First-principles data

Formula & Space group & System & Method & Remark & Result \\
\hline
La$_4$AsPBr$_4$ & C2/m, #12 & - & vdW-DF3-opt1 & - & D(E) averaged from about 0.2 eV below to about 0.2 eV above E$_F$ 0.333 states/eV per atom \\
InSbTe4 & C2/m & - & optB88-vdW & - & D(E) averaged from about 0.2 eV below to about 0.2 eV above E$_F$ 0.644 states/eV per atom \\
TaMo6 & R-3m & +2% biaxial strain in the (0001) plane, other dimensions held & r²SCAN & - & D(E) averaged from about 0.2 eV below to about 0.2 eV above E$_F$ 0.495 states/eV per atom; strain energy per atom 22.16 meV atom⁻¹; average in-plane normal stress (+ tensile, − compressive) 10.66 GPa \\
Au$_2$P$_2$TeSe$_3$ & P1, #1 & - & r²SCAN & - & D(E) averaged from about 0.2 eV below to about 0.2 eV above E$_F$ 0.136 states/eV per atom \\
Ti$_5$W$_3$ & Cmmm, #65 & - & HSE06 & - & D(E) averaged from about 0.2 eV below to about 0.2 eV above E$_F$ 0.782 states/eV per atom \\
BaNiSn$_2$ & R$\bar{3}$m, #166 & on the lattice of BaPdSn2 & LDA & - & D(E) averaged from about 0.2 eV below to about 0.2 eV above E$_F$ 0.422 states/eV per atom; Fermi velocity averaged over the Fermi surface 5.359 10⁵ m/s \\
LaNi$_{4}$Sr & F$\bar{4}$3m, cubic & - & PBEsol & - & D(E) averaged from about 0.2 eV below to about 0.2 eV above E$_F$ 0.773 states/eV per atom; shear modulus (VRH average) 32.56 GPa; isotropic Young's modulus in the Voigt–Reuss–Hill (VRH) scheme 88.36 GPa; C$_{11}$ 136.8 GPa; C$_{12}$ 86.08 GPa; C$_{44}$ 38.48 GPa \\
CuO2 & Immm & - & PBEsol & - & D(E) averaged from about 0.2 eV below to about 0.2 eV above E$_F$ 0.822 states/eV per atom; spin polarisation near the Fermi level -19.84 %; largest on-site spin moment 0.270 Bohr magnetons \\
In2CuAg & Pm & - & LDA & - & D(E) averaged from about 0.2 eV below to about 0.2 eV above E$_F$ 0.338 states/eV per atom \\
GeSn$_6$C & P3m1, #156 & +2.4% biaxial strain in the (0001) plane, other dimensions held & r²SCAN & - & D(E) averaged from about 0.2 eV below to about 0.2 eV above E$_F$ 0.294 states/eV per atom; strain energy per atom 11.03 meV atom⁻¹; average in-plane normal stress (+ tensile, − compressive) 2.464 GPa \\
ordered Sn$_{0.5}$Ge$_{0.25}$Si$_{0.25}$ & Pmm2, #25 & - & PBEsol & - & D(E) averaged from about 0.2 eV below to about 0.2 eV above E$_F$ 0.070 states/eV per atom; shear modulus (VRH average) 31.39 GPa; isotropic Young's modulus in the Voigt–Reuss–Hill (VRH) scheme 79.27 GPa; ν$_{VRH}$ 0.263; Vickers hardness H$_V$ from an empirical formula 4.740 GPa; polycrystalline longitudinal elastic wave velocity v$_l$ 4.384 km/s \\
Zr$_3$VN$_4$ & Pmm2, #25 & - & HSE06 & - & D(E) averaged from about 0.2 eV below to about 0.2 eV above E$_F$ 0.366 states/eV per atom \\
LaCoGa3 & I4mm & - & LDA & - & D(E) averaged from about 0.2 eV below to about 0.2 eV above E$_F$ 0.775 states/eV per atom \\
ZrTiNi$_2$Ge$_4$ & P4mm, #99 & - & r2SCAN+rVV10 & doubtful: the cells may be in different spin or electronic states, so their differences needn't come from the stated change & D(E) averaged from about 0.2 eV below to about 0.2 eV above E$_F$ 0.658 states/eV per atom \\
MoNiSi & Imma, #74 & on the lattice of MoNiGa & LDA & - & D(E) averaged from about 0.2 eV below to about 0.2 eV above E$_F$ 0.699 states/eV per atom \\
B19 WIr & Pmma, #51 & - & optB88-vdW & - & D(E) averaged from about 0.2 eV below to about 0.2 eV above E$_F$ 0.648 states/eV per atom; Fermi velocity averaged over the Fermi surface 5.691 10⁵ m/s \\
Re2SSeTe2 & P3m1 & - & mTASK & - & D(E) averaged from about 0.2 eV below to about 0.2 eV above E$_F$ 0.444 states/eV per atom; largest on-site spin moment 1.041 Bohr magnetons \\
FeB-type titanium monosilicide & Pnma, #62 & - & r2SCAN-L & - & D(E) averaged from about 0.2 eV below to about 0.2 eV above E$_F$ 0.304 states/eV per atom \\
PdCo$_8$ & I4/mmm, #139 & - & PBEsol & - & D(E) averaged from about 0.2 eV below to about 0.2 eV above E$_F$ 1.033 states/eV per atom; spin polarisation near the Fermi level -70.67 %; largest on-site spin moment 1.731 Bohr magnetons \\
Pd$_2$B & Pnnm, #58 & +2% uniaxial strain along [001] & HSE06 & - & D(E) averaged from about 0.2 eV below to about 0.2 eV above E$_F$ 0.216 states/eV per atom; strain energy per atom 2.461 meV atom⁻¹; uniaxial stress (tension positive) 2.996 GPa \\
CaAg4P2 & Cmmm & at 10 GPa & LDA & - & D(E) averaged from about 0.2 eV below to about 0.2 eV above E$_F$ 0.245 states/eV per atom \\
hexagonal close-packed ruthenium & - & +1.5% uniaxial strain along [0001] & r²SCAN & - & D(E) averaged from about 0.2 eV below to about 0.2 eV above E$_F$ 0.790 states/eV per atom; Fermi velocity averaged over the Fermi surface 6.689 10⁵ m/s; uniaxial stress (tension positive) 8.746 GPa \\
SrAuGa3 & I4mm & - & OFR2 & - & D(E) averaged from about 0.2 eV below to about 0.2 eV above E$_F$ 0.338 states/eV per atom \\
Mg2RuSn & P63/mmc & on the lattice of Mg2RuGa & vdW-DF2 & - & D(E) averaged from about 0.2 eV below to about 0.2 eV above E$_F$ 0.608 states/eV per atom \\